[DFT-r2SCAN] Ba₃Bi₂O₆ (I4/mmm, #139): clamped-ion dielectric permittivity ε(∞) = 5.70, ε0 − ε∞ = 72.3, n = 2.39, Δn = 0.214, reflectivity below the band gap = 0.168, electronic dipole polarizability = 31.0 Å³ per formula unit
[DFT-HSE06] SrDy₂S₄ (Pnma, #62): clamped-ion dielectric permittivity ε(∞) = 5.31, n = 2.31, Δn = 0.069, reflectivity below the band gap = 0.156, electronic dipole polarizability = 24.2 Å³ per formula unit
[DFT-HSE06] LaNb₃O₉ (C2/m, #12): clamped-ion dielectric permittivity ε(∞) = 4.94, n = 2.22, Δn = 0.063, reflectivity below the band gap = 0.144, electronic dipole polarizability = 24.9 Å³ per formula unit
[DFT-r2SCAN] Ag₂(NO₃)Cl (Pnma, #62) (remark: has imaginary modes): clamped-ion dielectric permittivity ε(∞) = 3.75, n = 1.94, Δn = 0.157, reflectivity below the band gap = 0.102, electronic dipole polarizability = 11.9 Å³ per formula unit, largest ωLO among the polar modes = 1407 cm^-1
[DFT-HSE06] Rh₂(SeO₃)₃ (P6₃/m, #176): clamped-ion dielectric permittivity ε(∞) = 4.51, n = 2.12, Δn = 0.288, reflectivity below the band gap = 0.130, electronic dipole polarizability = 25.7 Å³ per formula unit
[DFT-HSE06] RbVOF3 (Pbam): clamped-ion dielectric permittivity ε(∞) = 2.28, n = 1.51, Δn = 0.070, reflectivity below the band gap = 0.041, electronic dipole polarizability = 6.92 Å³ per formula unit
[DFT-r2SCAN] BaAl₄Sb₂O₁₂ (I4/m, #87): clamped-ion dielectric permittivity ε(∞) = 3.33, ε0 − ε∞ = 7.73, n = 1.82, Δn = 0.033, reflectivity below the band gap = 0.085, electronic dipole polarizability = 22.4 Å³ per formula unit
[DFT-HSE06] LaAu₃F₁₂ (R-3c, #167): clamped-ion dielectric permittivity ε(∞) = 2.47, n = 1.57, Δn = 0.120, reflectivity below the band gap = 0.049, electronic dipole polarizability = 20.9 Å³ per formula unit
[DFT-r2SCAN] PbReO4Cl (Pmn21): clamped-ion dielectric permittivity ε(∞) = 4.10, ε0 − ε∞ = 18.1, n = 2.03, Δn = 0.087, reflectivity below the band gap = 0.115, electronic dipole polarizability = 14.8 Å³ per formula unit
[DFT-r2SCAN] K₃CaHP₂O₈ (C2/m, #12) (remark: has imaginary modes): clamped-ion dielectric permittivity ε(∞) = 2.47, n = 1.57, Δn = 0.037, reflectivity below the band gap = 0.049, electronic dipole polarizability = 16.4 Å³ per formula unit, largest ωLO among the polar modes = 1536 cm^-1 [measured: K3CaHP2O8 (phase not stated): refractive index 1.538 (at 589 nm, least principal value)]
[r2SCAN+U and HSE06] NaGdCoWO₆ (P2₁, #4): clamped-ion dielectric permittivity ε(∞) = 4.35, ε0 − ε∞ = 13.2, n = 2.09, Δn = 0.064, reflectivity below the band gap = 0.124, electronic dipole polarizability = 14.7 Å³ per formula unit
[DFT-HSE06] SrBi2B4O10 (P-1): clamped-ion dielectric permittivity ε(∞) = 3.47, n = 1.86, Δn = 0.087, reflectivity below the band gap = 0.091, electronic dipole polarizability = 22.6 Å³ per formula unit